DFT results

1. SnSiP3 (space group #62): r2SCAN with spin–orbit coupling (remark: The undoped crystal's own electrons and holes change the coefficient by 10 μV/K or more up to 10²¹ per cm³ at 300 K, up to 10²¹ at 600 K and up to 10²¹ at 900 K, and the second set's often at heavier doping and lower temperature too. Those values, of which some even have their sign reversed, hang on the overlap, and on giving electrons and holes the same relaxation time. r2SCAN can close a real gap. HSE06 gives these bands no gap) conductivity-to-relaxation-time ratio (undoped, a direction, 300 K) 240 ×10¹⁸ per Ω m s, conductivity-to-relaxation-time ratio (undoped, a direction, 600 K) 240 ×10¹⁸ per Ω m s, conductivity-to-relaxation-time ratio (undoped, a direction, 900 K) 240 ×10¹⁸ per Ω m s, undoped conductivity σ along lattice vector b divided by scattering time τ at 300 K 190 ×10¹⁸ per Ω m s, undoped conductivity σ along lattice vector b divided by scattering time τ at 600 K 190 ×10¹⁸ per Ω m s, undoped conductivity σ along lattice vector b divided by scattering time τ at 900 K 190 ×10¹⁸ per Ω m s
2. RbSbB2O6 (space group #9): r2SCAN C11 84.4 GPa, C12 35.0 GPa, C13 80.0 GPa, C22 179 GPa, C23 24.7 GPa, C33 122 GPa
3. Ag6CrSiO8 (space group I41/amd), at 300 K: r2SCAN 50% quantile of the κ_L-weighted phonon frequency distribution for a 100 nm grain size 41 cm^-1, 90% quantile of the κ_L-weighted phonon frequency distribution for a 100 nm grain size 280 cm^-1
4. PdRuZr2Sb2 (space group #122), calculated at 300 K: r2SCAN κ_L 13 W/(m·K), k_L (no isotope scattering) 14 W/(m·K), lattice thermal conductivity at a grain size of 100 nm 7.8 W/(m·K), thermal diffusivity due to phonons 7.0 mm²/s, isochoric heat capacity Cv 1.86 MJ/(m³ K), heat-capacity-weighted anharmonic phonon linewidth as a percentage of frequency 0.36
5. Hg3S2F2 (space group #199): r2SCAN gravimetric heat capacity at constant volume (298 K) 0.233 J/(g K)
6. CaH4P2O8 (space group #2), n-type carriers: r2SCAN with spin–orbit coupling S (600 K, doping 1e+18 cm⁻³) -498 uV/K, S (600 K, doping 1e+19 cm⁻³) -302 uV/K, S (600 K, doping 1e+20 cm⁻³) -127 uV/K
7. maleevite (BaSi2B2O8), n-type carriers: HSE06 with spin–orbit coupling S (900 K, doping 1e+18 cm⁻³) -553 uV/K, S (900 K, doping 1e+19 cm⁻³) -356 uV/K, S (900 K, doping 1e+20 cm⁻³) -171 uV/K
8. Be2GeSiN4 (space group #82): r2SCAN root mean square atomic displacement (Be, ∥ c, 298 K) 0.066 angstrom, square root of the mean-square displacement (MSD) of Be along an axis normal to c at 298 K 0.065 angstrom, root mean square atomic displacement (Ge, ∥ c, 298 K) 0.048 angstrom, square root of the mean-square displacement (MSD) of Ge along an axis normal to c at 298 K 0.048 angstrom, root mean square atomic displacement (Si, ∥ c, 298 K) 0.048 angstrom, square root of the mean-square displacement (MSD) of Si along an axis normal to c at 298 K 0.049 angstrom